DFT results

We ran r2SCAN+SOC + Boltzmann transport with a constant mean free path on hexagonal CaAuBi in #186 (DFT-r2SCAN optimised crystal structure) (remark: not checked against measurements; without dispersion, so weakly bound layers or chains may lie too far apart; its Fermi surface is small, so slight doping could change this greatly) and found that its transverse orbital magnetoresistance Δρ/ρ at Bλ = 100 T nm (averaged over three axes) is 6.2 %, its transverse orbital magnetoresistance Δρ/ρ at Bλ = 1000 T nm (averaged over three axes) is 170 %, its ordinary (orbital) longitudinal magnetoresistance averaged over three axes at a field–mean-free-path product of 100 T nm is 2.0 % and its ordinary (orbital) longitudinal magnetoresistance averaged over three axes at a field–mean-free-path product of 1000 T nm is 23 %. When NiAs-type niobium(II) sulfide (DFT-r2SCAN optimised crystal structure) is calculated with HSE06 + Boltzmann transport with a constant mean free path (remark: not checked against measurements; the lattice has imaginary phonons at 295 K in one or more functionals), the transverse orbital magnetoresistance Δρ/ρ at Bλ = 100 T nm (averaged over three axes) is 1.3 %, the transverse orbital magnetoresistance Δρ/ρ at Bλ = 1000 T nm (averaged over three axes) is 29 %, the ordinary (orbital) longitudinal magnetoresistance averaged over three axes at a field–mean-free-path product of 100 T nm is 0.43 % and the ordinary (orbital) longitudinal magnetoresistance averaged over three axes at a field–mean-free-path product of 1000 T nm is 13 %. We ran HSE06 + Boltzmann transport with a constant mean free path on LuNi4Sn in F-43m (r2SCAN structure) (remark: not checked against measurements) and found that its transverse orbital magnetoresistance Δρ/ρ at Bλ = 100 T nm (averaged over three axes) is 1.9 %, its transverse orbital magnetoresistance Δρ/ρ at Bλ = 1000 T nm (averaged over three axes) is 43 %, its ordinary (orbital) longitudinal magnetoresistance averaged over three axes at a field–mean-free-path product of 100 T nm is 0.79 % and its ordinary (orbital) longitudinal magnetoresistance averaged over three axes at a field–mean-free-path product of 1000 T nm is 17 %. When monoclinic YCI in #12 (geometry optimized at the r²SCAN level, axis convention b < a < c) is calculated with PBEsol + Boltzmann transport with a constant mean free path (remark: not checked against measurements; without dispersion, so weakly bound layers or chains may lie too far apart), the transverse orbital magnetoresistance Δρ/ρ at Bλ = 100 T nm (averaged over three axes) is 2.0 %, the transverse orbital magnetoresistance Δρ/ρ at Bλ = 1000 T nm (averaged over three axes) is 63 %, the ordinary (orbital) longitudinal magnetoresistance averaged over three axes at a field–mean-free-path product of 100 T nm is 1.5 % and the ordinary (orbital) longitudinal magnetoresistance averaged over three axes at a field–mean-free-path product of 1000 T nm is 30 %. We ran HSE06 + Boltzmann transport with a constant mean free path on cubic Laves phase Al$_{2}$Y (DFT-r2SCAN optimised crystal structure) (remark: not checked against measurements) and found that its transverse orbital magnetoresistance Δρ/ρ at Bλ = 100 T nm (averaged over three axes) is 2.0 %, its transverse orbital magnetoresistance Δρ/ρ at Bλ = 1000 T nm (averaged over three axes) is 50 %, its ordinary (orbital) longitudinal magnetoresistance averaged over three axes at a field–mean-free-path product of 100 T nm is 1.1 % and its ordinary (orbital) longitudinal magnetoresistance averaged over three axes at a field–mean-free-path product of 1000 T nm is 15 %. When orthorhombic NiGe$_{2}$ (nickel digermanide) in #64 (DFT structure at the r2SCAN level, a axis longest and c shortest) is calculated with r2SCAN+SOC + Boltzmann transport with a constant mean free path (remark: not checked against measurements), the transverse orbital magnetoresistance Δρ/ρ at Bλ = 100 T nm (averaged over three axes) is 2.5 %, the transverse orbital magnetoresistance Δρ/ρ at Bλ = 1000 T nm (averaged over three axes) is 57 %, the ordinary (orbital) longitudinal magnetoresistance averaged over three axes at a field–mean-free-path product of 100 T nm is 0.82 % and the ordinary (orbital) longitudinal magnetoresistance averaged over three axes at a field–mean-free-path product of 1000 T nm is 15 %. When cubic Laves phase Al$_{2}$La (DFT-r2SCAN optimised crystal structure) is calculated with LAK + Boltzmann transport with a constant mean free path (remark: not checked against measurements), the transverse orbital magnetoresistance Δρ/ρ at Bλ = 100 T nm (averaged over three axes) is 1.8 %, the transverse orbital magnetoresistance Δρ/ρ at Bλ = 1000 T nm (averaged over three axes) is 43 %, the ordinary (orbital) longitudinal magnetoresistance averaged over three axes at a field–mean-free-path product of 100 T nm is 0.60 % and the ordinary (orbital) longitudinal magnetoresistance averaged over three axes at a field–mean-free-path product of 1000 T nm is 14 %. We ran LAK + Boltzmann transport with a constant mean free path on β1-Cu$_{3}$Al in #225 (DFT-r2SCAN optimised crystal structure) (remark: not checked against measurements; the lattice has imaginary phonons at 295 K in one or more functionals) and found that its transverse orbital magnetoresistance Δρ/ρ at Bλ = 100 T nm (averaged over three axes) is 0.74 %, its transverse orbital magnetoresistance Δρ/ρ at Bλ = 1000 T nm (averaged over three axes) is 16 %, its ordinary (orbital) longitudinal magnetoresistance averaged over three axes at a field–mean-free-path product of 100 T nm is 0.23 % and its ordinary (orbital) longitudinal magnetoresistance averaged over three axes at a field–mean-free-path product of 1000 T nm is 7.3 %. When ZrNiAl-type HfRuP (DFT-r2SCAN optimised crystal structure) is calculated with LAK + Boltzmann transport with a constant mean free path (remark: not checked against measurements), the transverse orbital magnetoresistance Δρ/ρ at Bλ = 100 T nm (averaged over three axes) is 2.4 %, the transverse orbital magnetoresistance Δρ/ρ at Bλ = 1000 T nm (averaged over three axes) is 55 %, the ordinary (orbital) longitudinal magnetoresistance averaged over three axes at a field–mean-free-path product of 100 T nm is 1.2 % and the ordinary (orbital) longitudinal magnetoresistance averaged over three axes at a field–mean-free-path product of 1000 T nm is 25 %. We ran r2SCAN + Boltzmann transport with a constant mean free path on Al in Fm-3m (r2SCAN structure) (remark: not checked against measurements) and found that its transverse orbital magnetoresistance Δρ/ρ at Bλ = 100 T nm (averaged over three axes) is 0.89 %, its transverse orbital magnetoresistance Δρ/ρ at Bλ = 1000 T nm (averaged over three axes) is 20 %, its ordinary (orbital) longitudinal magnetoresistance averaged over three axes at a field–mean-free-path product of 100 T nm is 0.44 % and its ordinary (orbital) longitudinal magnetoresistance averaged over three axes at a field–mean-free-path product of 1000 T nm is 8.3 %. When orthorhombic Zr$_{3}$AlN in #63 (crystal structure from r2SCAN, cell edges a, c, b in order of increasing length) is calculated with HSE06 + Boltzmann transport with a constant mean free path (remark: not checked against measurements), the transverse orbital magnetoresistance Δρ/ρ at Bλ = 100 T nm (averaged over three axes) is 1.7 %, the transverse orbital magnetoresistance Δρ/ρ at Bλ = 1000 T nm (averaged over three axes) is 54 %, the ordinary (orbital) longitudinal magnetoresistance averaged over three axes at a field–mean-free-path product of 100 T nm is 0.66 % and the ordinary (orbital) longitudinal magnetoresistance averaged over three axes at a field–mean-free-path product of 1000 T nm is 16 %. When tetragonal HfCuSi$_{2}$ in #129 (DFT-r2SCAN optimised crystal structure) is calculated with LAK + Boltzmann transport with a constant mean free path (remark: not checked against measurements), the transverse orbital magnetoresistance Δρ/ρ at Bλ = 100 T nm (averaged over three axes) is 2.1 %, the transverse orbital magnetoresistance Δρ/ρ at Bλ = 1000 T nm (averaged over three axes) is 53 %, the ordinary (orbital) longitudinal magnetoresistance averaged over three axes at a field–mean-free-path product of 100 T nm is 1.2 % and the ordinary (orbital) longitudinal magnetoresistance averaged over three axes at a field–mean-free-path product of 1000 T nm is 19 %.